Formula, Symmetry, Theory, Mean atomic volume [Å³ per atom]
triclinic Co2Pt3Ni, No. 1, GGA-PBEsol, 13.1
tetragonal ordered MgS0.8Te0.2, No. 87, HSE, 19.2
monoclinic Ag3Rh3Co6Al4, No. 8, PET-OMat-S (machine-learned potential), 13.5
tetragonal KScTe4, No. 125, GGA-PBEsol, 31.1